Q: What does DD-RSH-CAM with spin-orbit coupling give for MgPdTeO6 (P-31c)?
A: The calculated E_g^dir − E_g (DD-RSH-CAM) is 0.04 eV.

Task: estimate the DD-RSH-CAM with spin-orbit coupling result for cubic silver bismuth sulfide (AgBiS2) (Fd-3m).
Answer: calculated E_g^dir − E_g (DD-RSH-CAM) 0.76 eV

Q: What does DD-RSH-CAM with spin-orbit coupling give for trigonal lithium thiogallate (LiGaS2) (P3m1)?
A: The calculated E_g^dir − E_g (DD-RSH-CAM) is 0.00 eV.

Task: estimate the DD-RSH-CAM with spin-orbit coupling result for rhombohedral BaCaNI (R3m).
Answer: calculated E_g^dir − E_g (DD-RSH-CAM) 0.19 eV

Q: What does DD-RSH-CAM with spin-orbit coupling give for cubic perovskite cesium cadmium fluoride (Pm-3m)?
A: The calculated E_g^dir − E_g (DD-RSH-CAM) is 1.21 eV.

Task: estimate the DD-RSH-CAM with spin-orbit coupling result for orthorhombic BeSiAs2 (Pmc21).
Answer: calculated E_g^dir − E_g (DD-RSH-CAM) 0.33 eV

Task: estimate the DD-RSH-CAM with spin-orbit coupling result for cubic Bi2Zn3S6 (I-43m).
Answer: calculated E_g^dir − E_g (DD-RSH-CAM) 0.04 eV

Q: What does DD-RSH-CAM with spin-orbit coupling give for trigonal Be3ZnPo4 (P3m1)?
A: The calculated E_g^dir − E_g (DD-RSH-CAM) is 0.00 eV.

Task: estimate the DD-RSH-CAM with spin-orbit coupling result for tetragonal Ca4Bi2O (I4/mmm).
Answer: calculated E_g^dir − E_g (DD-RSH-CAM) 0.33 eV

Q: What does DD-RSH-CAM with spin-orbit coupling give for hexagonal LaNb3O6 (P6322)?
A: The calculated E_g^dir − E_g (DD-RSH-CAM) is 0.12 eV.

Q: What does DD-RSH-CAM with spin-orbit coupling give for tetragonal YPaO4 (I41/amd)?
A: The calculated E_g^dir − E_g (DD-RSH-CAM) is 0.25 eV.

Task: estimate the DD-RSH-CAM with spin-orbit coupling result for SrLuMgGa2Se6F (P312).
Answer: calculated E_g^dir − E_g (DD-RSH-CAM) 0.36 eV

Task: estimate the DD-RSH-CAM with spin-orbit coupling result for orthorhombic Bi4Se3S3 (Pmc21).
Answer: calculated E_g^dir − E_g (DD-RSH-CAM) 0.01 eV

Task: estimate the DD-RSH-CAM with spin-orbit coupling result for Bi2Be2SiO7 (P-421m).
Answer: calculated E_g^dir − E_g (DD-RSH-CAM) 0.10 eV

Task: estimate the DD-RSH-CAM result for monoclinic titanium trisulfide (TiS3) (P21/m).
Answer: calculated E_g^dir − E_g (DD-RSH-CAM) 0.03 eV

Q: What does DD-RSH-CAM give for NaNdSe2 (R-3m) (remark: 4f levels left out)?
A: The calculated E_g^dir − E_g (DD-RSH-CAM) is 0.81 eV.